At the HSE level, SrMg2V2O8 (R3m) shows a volume of 12.5 Å³ per atom.
At the GGA-PBEsol level, Hf3Cr2N5 (No. 139) shows a volume of 10.5 Å³ per atom.
According to HSE, TiZr4In (No. 10) has a volume of 21.8 Å³ per atom.
At the MACE-MPA-0 (machine-learned potential) level, Cd3HgS3Se (No. 8) shows a volume of 27.5 Å³ per atom.
According to GGA-PBEsol, Li6LaCeBi4 (No. 12) has a volume of 23.3 Å³ per atom.
At the PET-OMat-S (machine-learned potential) level, IrNi5 (No. 38) shows a volume of 11.6 Å³ per atom.
According to GGA-PBEsol, CsRbInBr5 (No. 47) has a volume of 38.9 Å³ per atom.
According to SevenNet-0 (machine-learned potential), Nb3VO8 (No. 12) has a volume of 14.6 Å³ per atom.
At the GGA-PBEsol level, Rh2CoNi5Ag4 (No. 1) shows a volume of 13.1 Å³ per atom.
At the SevenNet-0 (machine-learned potential) level, Ni5Cu6 (C2/m) shows a volume of 11.3 Å³ per atom.
At the SevenNet-0 (machine-learned potential) level, CsRb2ScF6 (No. 225) shows a volume of 22.7 Å³ per atom.
According to GGA-PBEsol, Zn2Hg2SeTe3 (Cm) has a volume of 29.9 Å³ per atom.
According to HSE, ScRuC2 (No. 129) has a volume of 11.5 Å³ per atom.
According to GGA-PBEsol, Sn4PSe3 (No. 139) has a volume of 24.9 Å³ per atom.
At the GGA-PBEsol level, Nb4Mo (No. 87) shows a volume of 17.0 Å³ per atom.
According to GGA-PBEsol, Sn2HgBi2 (No. 127) has a volume of 29.2 Å³ per atom.